Within r2SCAN, trigonal Rb₂IrF₆ [P3̄m1, #164] is found to have a hole mass (in the ab plane) of 12 m_e. Within r2SCAN, trigonal LaGa(PO₄)₂ [P3̄, #147] is found to have a hole mass (in the ab plane) of 2.5 m_e and a hole mass (along c) of 2.3 m_e. Within r2SCAN, Y2PtAu [P21/m] is found to have an interband ε2 (3 eV) of 8.4 and an interband ε2 (5 eV) of 6.6. tetragonal CaMgSb [I4/mmm, #139] was studied in r2SCAN+rVV10, where its formation energy equals -0.87 eV per atom. orthorhombic Nb₇B₄C₄ [Immm, #71] was studied in r2SCAN, where its mean interband ε2 from 800 to 2500 nm equals 31. Within r2SCAN, triclinic MgCdS₂ [P1, #1] is found to have an elastic constant (C45) of 0.9 GPa, an elastic constant (C46) of 3.9 GPa and an elastic constant (C56) of -0.7 GPa. Within r2SCAN, Al17O21N3 [P1] is found to have an electrons per atom (filled shells, Al 3p) of 0.7, a band centre from the valence band top (filled shells, Al 3p) of -4.55 eV, an electrons per atom (filled shells, O 2p) of 5.2, a band centre from the valence band top (filled shells, O 2p) of -3.88 eV, an electrons per atom (filled shells, N 2p) of 4.7 and a band centre from the valence band top (filled shells, N 2p) of -1.27 eV. hexagonal YWGe₃ [P6₃/mmc, #194] was studied in r2SCAN, where its field gradient Vzz (Y) equals -2.18 ×10²¹ V/m², its field gradient's asymmetry (Y) equals 0.00, its field gradient Vzz (W) equals -17.6 ×10²¹ V/m², its field gradient's asymmetry (W) equals 0.00, its field gradient Vzz (Ge) equals 5.30 ×10²¹ V/m² and its field gradient's asymmetry (Ge) equals 0.02. hexagonal GdMgCu [P6̄2m, #189] was studied in r2SCAN, where its field gradient Vzz (Gd) equals 5.50 ×10²¹ V/m², its field gradient's asymmetry (Gd) equals 0.16, its quadrupole coupling size (Gd) equals 169 MHz, its highest NQR line (Gd) equals 84.8 MHz, its field gradient Vzz (Mg) equals -0.38 ×10²¹ V/m² and its field gradient's asymmetry (Mg) equals 0.42. Within r2SCAN, orthorhombic Sc₆Ru₅ [Immm, #71] is found to have a resistivity times mean free path along worst axis of 16.6 ×10⁻¹⁶ Ω m². orthorhombic AgBSe₂ [Pna2₁, #33] was studied in HSE06, where its calculated band gap equals 2.74 eV. Within r2SCAN, monoclinic Hf₄Nb₂Sn₃C₃ [C2/c, #15] is found to have a states at the Fermi level of 0.37 per eV per atom.